Simulation summary

According to rVV10, C2H6N4Se2 [P21/c] (at 4.5 GPa) has a lowest zone-center optical phonon frequency (negative if imaginary) of 66.36 cm⁻¹.

According to PET-OMAD-S (machine-learned potential), CaScAgTe3 [#63] has a lowest zone-center optical phonon frequency (negative if imaginary) of 38.28 cm⁻¹.

According to GGA-PBEsol, AgCu [#123] has a lowest zone-center optical phonon frequency (negative if imaginary) of 161.6 cm⁻¹.

According to PET-MAD-S 1.6 (machine-learned potential), ScSnH5 [#71] has a lowest zone-center optical phonon frequency (negative if imaginary) of -429.9 cm⁻¹.

At the PET-MAD-S 1.6+D3(BJ) (machine-learned potential) level, beta-InSe [P63/mmc] (+2% uniaxial strain along [0001]) shows a lowest zone-center optical phonon frequency (negative if imaginary) of 15.50 cm⁻¹.

According to GGA-PBEsol, antiperovskite Ba3SnO [#221] (+3% [001] uniaxial strain) has a lowest zone-center optical phonon frequency (negative if imaginary) of 37.82 cm⁻¹.

At the GGA-PBEsol level, Cd5ZnS4Te2 [#156] shows a lowest zone-center optical phonon frequency (negative if imaginary) of 20.53 cm⁻¹.

At the GGA-PBEsol level, InAsS4 [#82] shows a lowest zone-center optical phonon frequency (negative if imaginary) of 68.65 cm⁻¹, a one-third of the trace of the high-frequency dielectric tensor of 6.360, a mean long-wavelength refractive index of 2.522 and a birefringence Δn (n_e − n_o) of 0.088.

At the GGA-PBEsol level, CaLaGeSn [Amm2] shows a lowest zone-center optical phonon frequency (negative if imaginary) of 78.87 cm⁻¹.

At the PET-OMat-S (machine-learned potential) level, Pd7Ge [#225] shows a lowest zone-center optical phonon frequency (negative if imaginary) of -28.84 cm⁻¹.

According to PET-OMat-S (machine-learned potential), HgPbMn2Te4 [#12] has a lowest zone-center optical phonon frequency (negative if imaginary) of 33.87 cm⁻¹.

According to HISS, Cu3IrCd8 [#221] has a lowest zone-center optical phonon frequency (negative if imaginary) of 68.32 cm⁻¹.

At the PET-MAD-S 1.6 (machine-learned potential) level, TlAlPAs [#109] shows a lowest zone-center optical phonon frequency (negative if imaginary) of -105.1 cm⁻¹.

According to GGA-PBEsol, BaRh3Ni2 [#191] has a lowest zone-center optical phonon frequency (negative if imaginary) of 84.97 cm⁻¹.

At the r²SCAN level, Cd3MgS2Te2 [Pmm2] shows a lowest zone-center optical phonon frequency (negative if imaginary) of 30.62 cm⁻¹.

At the PET-OMat-S (machine-learned potential) level, Mo3GaC2 [#194] shows a lowest zone-center optical phonon frequency (negative if imaginary) of 56.26 cm⁻¹.